| compound | symmetry | system | method | remark | result |
|---|---|---|---|---|---|
| a free-standing (101) film of 6 cation layers cut from tetragonal (P42/nmc) HfO2 | - | indexed on a 3.6 × 3.6 × 5.2 Å cell, with 2 H2O taken up on each face, doped with 2 Al for Hf and 1 O vacancy per 45 Å² cell, dopants in the outermost cation layer at the face with the lower vacuum level before doping | r²SCAN+rVV10 | this method missed its lab check; includes the doped film's leaving its phase | segregation energy E_seg relative to the slab centre (negative = favourable) -0.555 eV per Al |
| amorphous In-Zn oxide (In:Zn = 1:1) | - | O atom (bonded to 2 In and 2 Zn; 2.75 Å from the defect) at an O vacancy (charge +2; the missing O was bonded to 2 In and 2 Zn; nearest metals In at 2.2 Å, Zn at 2.3 Å, Zn at 2.5 Å, In at 2.7 Å and Zn at 2.9 Å) | r2SCAN | not checked against measurements; a learned potential made the glass; includes a lasting rearrangement of the glass; without the cell's charged background, about 0.2 eV higher per unit of positive charge; with the core hole its sign may differ | initial-state O 1s binding energy relative to the average for oxygen in the defect-free film 0.38 eV; O 1s binding energy shift in the initial-state approximation, relative to the same atom without the defect 0.07 eV |
| one Ne atom on free-standing monolayer 1H-MoS2 with a vacancy of one Mo and three of its S neighbours (cut from the upper face) | - | at the transition state for passing through | r²SCAN+rVV10 | the defect has reconstructed, with an atom moved to another site | guest harmonic frequency ω (highest mode, sheet held rigid) 317 cm-1; ω_harm of the guest (2nd highest mode, fixed sheet) 180 cm-1; imaginary frequency along the reaction coordinate with the sheet fixed 117 cm-1 |
| amorphous multicomponent oxide with In, Ga and Zn cations in a mole ratio of 3:1:1 | - | In atom (bonded to 4 O; to 5 O without the defect; 2.41 Å from the defect) at an O vacancy with one H 2.2 Å away (charge -1; as H on metal; the missing O was bonded to 2 In and 1 Zn; the metals nearest to the vacant site are In at 1.6 Å, Zn at 1.7 Å, In at 2.4 Å, Ga at 3.3 Å and In at 3.5 Å) | r2SCAN | not checked against measurements; a learned potential made the glass; it may ionize in a larger cell; metals trap two of the electrons, and in HSE06 such forms are almost never as stable as charge +1; without the cell's charged background, about 0.2 eV higher per unit of positive charge; with the core hole its sign may differ | initial-state In 1s binding energy relative to the average for indium in the defect-free film 0.26 eV; In 1s binding energy shift in the initial-state approximation, relative to the same atom without the defect 0.48 eV |
| amorphous ternary oxide containing indium and zinc in a mole ratio of 5 to 1 | - | O atom (neighbours Zn at 2.11 Å (which has 5 O), In at 2.14 Å (6 O), In at 2.16 Å (5 O), In at 2.23 Å (6 O)), defect-free, melt-quenched sample 6, broadened by 1 eV, energy scale aligned to the experimental peak of ZnO | LAK with a full core hole on r²SCAN geometries | not checked against measurements; a learned potential made the glass | σ_peak (O K-edge absorption, 1st of 2 peaks) 1.20 Mb; X-ray absorption cross-section σ at the 2nd of 2 O K-edge peaks 0.68 Mb |
| ZrSiO4 | I41/amd | Ir on Si's site | G0W0 from r²SCAN + r²SCAN relaxation energies | spin-orbit coupling matters here, and is left out; less sure for a partly filled d or f shell; the host's gap may be too narrow; not converged with the cell's size; not checked against measurements | trap level E_t − E_v (+2/+1) 1.60 eV; trap level E_t − E_v (+1/0) 2.41 eV; trap level E_t − E_v (0/−1) 4.18 eV; trap level E_t − E_v (−1/−2) 4.94 eV |
| the gas-phase dissociation MnCp(CO)2(OH2)⁺ → MnCp(CO)2⁺ + H2O | - | - | ωB97M-V//ωB97X-D3(BJ) | not checked against measurements; the double hybrid and the other functionals disagree; a ground state's spin is unsure | dissociation energy at 0 K 0.98 eV |
| borophosphosilicate glass (Si28B6P4O75, B:P:Si = 3:2:14) | - | reaction P=O + H2 → P(H)-OH of one molecule with one P=O bond, at one 1.46 Å bond picked for a low transition state, with the attacked P bonded to O at 1.46, O at 1.55, O at 1.57 and O at 1.57 Å, and the double bond's O to 1 P | PBE0-D3(BJ) on r²SCAN+rVV10 geometries | the same calculation in r2SCAN+rVV10 missed its lab check on reaction energies; the glass is a bond-switching model | reaction energy ΔE referenced to the isolated molecule and the bare glass, negative if favorable 0.99 eV |
| beta-Ga2O3 | - | Li-Li pair (Li_i–Li_Ga), charge 0, spin 1/2, on the Ga site with 4 O at a mean 1.84 Å, about C1 symmetry, nucleus: Ga with 4 O at 1.82 to 1.87 Å, 3.26 Å from the atom with the most spin | HSE06 | a lower, rearranged state exists; the sign means little, as η is near 1 | C_Q(⁶⁹Ga) 16.1 MHz; η_EFG 0.92 |
| CH3CH2I* → CH3CHI* + H* on Ir(111) precovered with 11.6 F/nm² | - | surface cell area 1.03 nm² | RPBE//rev-vdW-DF2 | any barrier to entering the layer is left out | E_a,app (from the gas-phase reactant) 0.14 eV |
| amorphous multicomponent oxide with In, Ga and Zn cations in a mole ratio of 1:4:1 | - | Ga atom (bonded to 4 O; 3.88 Å from the defect) at an O vacancy (charge 0; the missing O was bonded to 1 In, 1 Ga and 2 Zn; nearest metals Zn at 1.7 Å, In at 1.7 Å, Zn at 1.8 Å, Ga at 2.4 Å and Ga at 3.6 Å) | r2SCAN | not checked against measurements; a learned potential made the glass; with the core hole its sign may differ | initial-state Ga 1s binding energy relative to the average for gallium in the defect-free film 0.04 eV; Ga 1s binding energy shift in the initial-state approximation, relative to the same atom without the defect -0.04 eV |
| reactant complex of the gas-phase abstraction Ti(CH3CH(CH3)O)4 + OH → Ti(CH3CH(CH3)O)3(CH3C(CH3)O) + H2O | - | total electron spin 1/2 | PW6B95-D3(BJ)//ωB97X-D3(BJ) | not checked against measurements | enthalpy change from the free reactants at 298 K -26.2 kJ/mol |
| gaseous SiH3(NH2) | - | name: aminosilane | binary-encounter-Bethe (BEB) theory on G0W0 levels//ωB97X-D3(BJ) | not checked against measurements | electron-impact total ionization cross section (TICS) at 100 eV 6.90 Å²; electron-impact total ionization cross section (TICS) at 200 eV 5.30 Å²; electron-impact total ionization cross section (TICS) at 500 eV 3.03 Å²; electron-impact total ionization cross section (TICS) at 1000 eV 1.82 Å² |
| Σ3 (111)[1-10] symmetric tilt grain boundary in fluorite NiSi2 | - | loading along the GB normal at 0 K, no Poisson relaxation, 30-site bicrystal cell, narrowest dimension 3.8 Å, GB separation 16 Å, cutoff 450 eV, strain from clean bicrystal length L_0, σ > 0 in tension | RPBE | - | normal stress at 0% strain 0.6 GPa; normal stress at 3% strain 6.3 GPa; normal stress at 6% strain 10.4 GPa; normal stress at 7.5% strain 11.4 GPa; normal stress at 8.25% strain 11.5 GPa |
| hexagonal Si3Ti5 | P6_3/mcm, No. 193 | interstitial Cl (Cl_i) diffusion | r2SCAN | not checked against measurements | activation energy for migration along [001] neglecting zero-point energy 2.97 eV; ZPE-corrected diffusion barrier along [001] 2.97 eV |
| gas-phase ligand exchange MoO2(acac)2 + SiH2Cl2 → MoO2(acac)Cl + SiH2ClOC(CH3)(CHC(CH3)(O)) | - | acac: acetylacetonate | r²SCAN-D4//ωB97X-D3(BJ) | not checked against measurements; part of the path wasn't followed, so the barrier may be higher | enthalpy barrier at 298 K with respect to the free reactants on the singlet potential energy surface 81.0 kJ/mol |
| Hf monomer at an A step (square microfacet) on Ag(111) | - | - | PBEsol | the same calculation in r2SCAN+rVV10 missed its lab check on barriers; the adatom is metastable, as it's lower once it enters or rearranges the surface | terrace migration energy for hopping, upper terrace 0.064 eV; E_d for hopping along the lower side of the step edge 0.440 eV; E_a for step descent by hopping (initial state at the upper step edge) 0.913 eV; Schwoebel barrier for hopping over the step edge (descent saddle less terrace saddle) 0.956 eV; interlayer diffusion barrier by the exchange (push-out) mechanism, from the upper step edge 0.001 eV; Ehrlich–Schwoebel barrier for exchange (step-descent saddle energy minus terrace saddle energy) 0.044 eV |
| amorphous ternary oxide containing gallium and zinc in a mole ratio of 5 to 1 | - | O atom (bonded to 2 Ga and 1 Zn; 3.43 Å from the defect) at an O vacancy with one H 2.4 Å away (charge -1; as H on metal; the missing O was bonded to 2 Ga and 1 Zn; the metals nearest to the vacant site are Ga at 1.5 Å, Zn at 1.7 Å, Ga at 2.1 Å, Ga at 2.6 Å and Ga at 2.9 Å) | LAK on r²SCAN geometries | such values missed their lab check; a learned potential made the glass; metals trap two of the electrons | ¹⁷O NMR quadrupolar coupling parameter C_Q -5.01 MHz |
| hexagonal La2O3 | P-3m1, No. 164 | H-Y pair (H_i–Y_La), charge +1, C1 symmetry, local vibrational mode: the 2nd highest of 3, a bend or wag of H across its bond to O | r2SCAN | - | kinetic energy distribution (KED) fraction for the H atom in the defect 0.99; angle between the c axis and the displacement of the defect H atom 83 ° |
| bare Ni(111) | - | ordered monolayer of the sulfonic acid C8H18O3S (R-SO3H → RSO3* + ½ H2, R = octyl), 3.85 molecules per nm², 1 per cell | r²SCAN+rVV10 on rev-vdW-DF2 geometries | this kind of calculation missed its lab check; such changes were mostly too negative | work function shift ΔΦ on coating -0.31 eV |
| amorphous SiO2 terminated with 2.1 OSiMe3 and 2.1 OH per nm² | - | surface C atom (bonded to 3 H, and to C of the adsorbate; 1.6 Å below the adsorbate-free surface's top heavy atom) beside reacted 3-hexyne (turned into C7H13 (with CH3 from the slab, on Si)), surface concentration Γ = 0.69 nm⁻² | r²SCAN on r²SCAN+rVV10 geometries | one small patch, and a learned potential made the glass; the surface is metastable, as it has a lower form; other products may be lower | atoms-in-molecules (AIM) charge on C in the ground state 0.02 e; Bader charge on C in the core-hole state, including the charge of the hole -1.13 e |
| amorphous multicomponent oxide with In, Ga and Zn cations in a mole ratio of 4:1:1 | - | O atom (bonded to 1 In, 1 Ga and 1 Zn; 3.44 Å from the defect) at interstitial H (charge -1; as a hydroxyl; nearest metals Zn at 2.4 Å, In at 2.7 Å, In at 3.1 Å, Ga at 3.1 Å and Ga at 3.2 Å) | r2SCAN | such values missed their lab check; a learned potential made the glass; it may ionize in a larger cell; metals trap two of the electrons, and in HSE06 such forms are almost never as stable as charge +1; includes a lasting rearrangement of the glass | ¹⁷O NMR quadrupolar coupling parameter C_Q 3.99 MHz; quadrupolar asymmetry 0.71 |
| AuAl2 | Fm-3m | Be on Al's site, rich limits set by the pure elements or spontaneous vacancies, ignoring other compounds | r2SCAN | not checked against measurements | Be impurity formation energy in the Au-rich limit, referenced to bulk Be 0.31 eV; Be impurity formation energy in the Al-rich limit, referenced to bulk Be 1.03 eV |
| amorphous multicomponent oxide with In, Ga and Zn cations in a mole ratio of 1:2:1 | - | O atom (of a hydroxyl; neighbours Ga at 1.89 Å (which has 5 O), Ga at 2.05 Å (5 O); H at 1.001 Å; 1.0 Å from the defect) at interstitial H (charge +1; as a hydroxyl; nearest metals Ga at 2.4 Å, Ga at 2.4 Å, Zn at 2.6 Å, Zn at 2.7 Å and In at 2.8 Å) | LAK ΔSCF on r²SCAN geometries | a learned potential made the glass; without the cell's charged background, about 0.2 eV higher per unit of positive charge | ΔBE(O 1s) relative to the O mean in the defect-free film 1.35 eV |
| an isolated pair of neutral Lu and Hg atoms | - | lowest electronic state found, relative to the separate atoms | scalar-relativistic ωB97M-V | not checked against measurements | interaction potential at an internuclear distance of 1 Å 308.0 eV; interaction potential at an internuclear distance of 1.1 Å 194.2 eV; interaction potential at an internuclear distance of 1.2 Å 125.3 eV; interaction potential at an internuclear distance of 1.3 Å 82.31 eV; interaction potential at an internuclear distance of 1.4 Å 54.88 eV; interaction potential at an internuclear distance of 1.5 Å 37.05 eV |
| SiBrCH3 adsorbed on Si/Ti-terminated C54-TiSi2(131) (axes a < b < c) | - | - | optB88-vdW//rev-vdW-DF2 | the same calculation in rev-vdW-DF2 missed its lab check; some starts fell apart, so it may be short-lived | formation energy (gas-phase reference states: CH4, SiH4, HBr, H2) -1.90 eV |
| Rh in place of one Pt atom 2.3 Å below the Pt(111) surface | - | - | r²SCAN+rVV10 on rescaled rev-vdW-DF2 geometries | the same calculation in rev-vdW-DF2 missed its lab check on pure metals | substitution energy of Rh for Pt relative to bulk Rh and bulk Pt -0.06 eV; segregation energy relative to the equivalent site 4.6 Å below the surface (negative if this site is favored) 0.00 eV |
| cubic ordered Ga0.875Al0.125As | F-43m, No. 216 | substitutional Gd impurity at the Ga site (Gd_Ga), site 24g of an ordered alloy, 4 As neighbours, ⟨d⟩ = 2.46 Å | r²SCAN with HSE06 band edges | - | only stable charge state 0.00 e |
| a-InGaZnO4 (6.9 OH/nm²) | - | C atom (in C4H12HfN2; bonded to 3 H and N; one of 4 alike) of the adsorbed product of the step O-H* + O-Hf(NMe2)3* → (O)2Hf(NMe2)2* + HNMe2 (earlier: Hf(NMe2)4 binds at O-H and loses NMe2 as HNMe2), surface concentration Γ = 0.86 nm⁻² | PBEsol ΔSCF on r²SCAN+rVV10 geometries | not checked against measurements; one small patch, and a learned potential made the glass; the surface is metastable, as it has a lower form; the product may have lower forms | core-level C 1s binding-energy shift relative to C bonded to 3 H and N in gaseous Hf(NMe2)4, a mean over 8 such atoms -0.90 eV |
| Si dangling bond with two Si and one O back bonds near the Si(001)/SiO2 interface | - | 1.2 Å into the Si from interface 1, total charge +1, reaction: Si-H + H on an anion → bare Si + H2 | HSE06 | one path at one site in one model; the reactants have a lower arrangement; this method missed its lab check | activation barrier in the forward direction 0.90 eV; energy difference between final and initial states, E_f − E_i 0.33 eV |
| the reaction Al(MeCp)Cl2* → AlCl2* + (MeCp)* on Al-terminated D023-ZrAl3(110) | - | - | harmonic transition-state theory on rev-vdW-DF2 | this method missed its lab check on barriers | decadic logarithm of the forward rate coefficient in s⁻¹ at 200 °C 8.6; decadic logarithm of the forward rate coefficient in s⁻¹ at 300 °C 9.3; decadic logarithm of the forward rate coefficient in s⁻¹ at 400 °C 9.9; 300 °C reverse rate constant per site at unit coverages, log10(k/s⁻¹) 9.5; log10 of the reaction probability per incident gas molecule at 300 °C 0.0 |
| Ru deposition on the (10-11) face of Ru via thermal ALD half-cycles of Ru(acac)3 and HCOOH | - | doses: 10 Pa for 2 s then 100 Pa for 10 s, with 5 s purges, acac: acetylacetonate | a mean-field microkinetic model on rev-vdW-DF2 (worse than guessing on published processes) | this model missed its lab check; the precursor already loosens a ligand as it lands; the model has no sink for the precursor's carbon, so any that stays limits growth; self-limited growth | net Ru growth per cycle at 400 °C 1.7 atoms/nm² |